Simulation summary

Within PBEsol, a (100)-oriented slab of Fe5Rh (≈13-Å-thick layer) is found to have an electron work function of 4.0 eV.